Simulation summary

We ran r2SCAN+rVV10 on antipolar orthorhombic (Pbca) ZrO2 with Sc on 12.5% of the cation sites and compensating vacancies on 3.12% of the O sites (clamped to the polar phase's (111) plane at +2% biaxial strain, in its own lowest orientation, one quasi-random Zr28Sc4O62 cell) (remark: not checked against measurements) and found that its smallest pseudocubic lattice constant is 5.084 Å, its second-longest pseudocubic lattice parameter is 5.141 Å and its longest pseudocubic lattice constant is 5.264 Å.
When tetragonal ZrO₂:Sc,Mo (P42/nmc, 12.5% Sc and 6.25% Mo relative to all cations) (relaxed lattice parameters and positions (zero stress), one Zr₂₆Sc₄Mo₂O₆₄ SQS, no configurational averaging) is calculated with HSE06 (remark: not checked against measurements), the smallest pseudocubic lattice constant is 5.067 Å, the second-longest pseudocubic lattice parameter is 5.084 Å and the longest pseudocubic lattice constant is 5.191 Å.
We ran LDA on Sr-substituted polar orthorhombic Hf₀.₅Zr₀.₅O₂ with Sr on 3.12% of cation sites and 1.56% of the O sites vacant to compensate it (in-plane lattice fixed to the polar phase's (001) plane at +3% biaxial strain, most stable orientation of this phase, one Zr₁₆Hf₁₅SrO₆₃ special quasirandom structure) (remark: not checked against measurements) and found that its smallest pseudocubic lattice constant is 4.904 Å, its second-longest pseudocubic lattice parameter is 5.153 Å and its longest pseudocubic lattice constant is 5.364 Å.
We ran LDA on Ga-substituted polar orthorhombic ZrO₂ with Ga on 12.5% of cation sites and 3.12% of the O sites vacant to compensate it (in-plane lattice fixed to the polar phase's (111) plane at 0% biaxial strain, most stable orientation of this phase, one Zr₂₈Ga₄O₆₂ special quasirandom structure) (remark: not checked against measurements; the best-oriented polar phase is strongly distorted) and found that its smallest pseudocubic lattice constant is 4.993 Å, its second-longest pseudocubic lattice parameter is 5.042 Å and its longest pseudocubic lattice constant is 5.195 Å.